Calculated properties

Compound; Symmetry; System; Theory; Result
Ca3(AsO4)2; R-3c; ion: Cu, by: interstitial, directions: 1; r2SCAN (on a learned potential's structures, which DFT didn't relax again where its forces were small, with any size correction from that potential's own relaxations); migration energy Em of Cu_i along the easiest route 3.25 eV
trigonal Sc2Sn2Ta2N3; P-3m1, #164; -; DFT (r2SCAN); "calculated density 8.76 g/cc; energy above the lowest-energy combination of other phases 139 meV atom⁻¹; E_coh 6.18 eV/atom; electronic DOS g(EF) 0.25 per eV per atom"
trigonal Rb2Zn3Mo6O16; P-3m1, #164; -; DFT (r2SCAN); enthalpy of formation -2.00 eV/atom
LuHf2Os6; R-3m; -; DFT (r2SCAN); "modulus of rigidity (G) 85 GPa; Young's modulus 232 GPa"
CoGe2As4; P-3m1; (0001) surface; RPBE; RPBE Ead(CO) -0.01 eV
monoclinic Mg4MnTaN6; C2/m, #12; -; DFT (r2SCAN); "calculated density 5.80 g/cc; energy above the lowest-energy combination of other phases 85 meV atom⁻¹; E_coh 4.89 eV/atom; electronic DOS g(EF) 0.18 per eV per atom"
Mn4FeGe3; P-31m; -; DFT (r2SCAN); "calculated density 7.39 g/cc; energy above the lowest-energy combination of other phases -6 meV atom⁻¹; E_coh 3.83 eV/atom; electronic DOS g(EF) 0.38 per eV per atom"
tetragonal W2P; P4/nmm, #129; -; vdW-DF-cx; "calculated density 15.17 g/cc; energy above the lowest-energy combination of other phases 122 meV atom⁻¹; electronic DOS g(EF) 0.44 per eV per atom"
La2NS; Fd-3m; (100) surface; RPBE; RPBE ΔE_ads(*O) -2.06 eV
tetragonal Nb8W7Si3B6; I4/mcm, #140; -; DFT (r2SCAN); magnetic moment per atom 0.00 μB per atom
cubic Ca2AuBi; Fm-3m, #225; -; DFT (r2SCAN); atomic volume 27.2 Å³ per atom
tetragonal Li6Ba8Zn2NF23; I4/mmm, #139; -; DFT (r2SCAN); "calculated density 5.43 g/cc; energy above the lowest-energy combination of other phases 65 meV atom⁻¹; E_coh 4.85 eV/atom"